DFT results

TaMoO₄ [P2₁/c, No. 14], (001) surface, 5.0 Å thick by GGA-PBE → computed bandgap 0.00 eV